Computed values

r²SCAN+rVV10//rev-vdW-DF2 gives the elementary step CH₃NCH* → CH₂NCH* + H* on the Al/Cu-terminated η2-CuAl(001) surface, with cell axes ordered b < c < a (remark: the same calculation in rev-vdW-DF2 missed its lab check; the barrier may be too low, as DFT didn't follow the whole path) a reaction barrier measured from the adsorbed reactant of 1.23 eV.
r²SCAN gives an O atom (bonded to 2 Ga and 1 Zn; 3.75 Å from the defect) at an O vacancy holding one H (charge +1; as H on metal; the missing O was bonded to 1 In, 1 Ga and 2 Zn; nearest metals Ga at 1.9 Å, Zn at 2.3 Å, In at 2.5 Å, Zn at 2.6 Å and Ga at 3.2 Å) in amorphous In-Ga-Zn oxide (In:Ga:Zn = 3:2:1) (remark: not checked against measurements; a learned potential made the glass; includes a lasting rearrangement of the glass; without the cell's charged background, about 0.2 eV higher per unit of positive charge; with the core hole its sign may differ) an initial-state contribution to the O 1s binding energy shift from the average over O atoms in the defect-free film of 0.04 eV and an O 1s BE shift (initial state only, same atom, defective minus pristine) of -0.02 eV.